According to r2SCAN, Sr2YbPt2 (P-3m1) has a ΔHf of -0.8 eV per atom.